Computed values

Task: estimate the TASK result for the (V_O + H) complex near the SiO2/Si0.5Ge0.5(001) interface, Si0.5Ge0.5 relaxed (0.0 Å into the amorphous SiO2 from interface 1) (remark: one site in one model; one charge is only metastable; the same calculation in HSE06 missed its lab check).
Answer: E(0/-1) − EV, with EV of Si0.5Ge0.5 -0.08 eV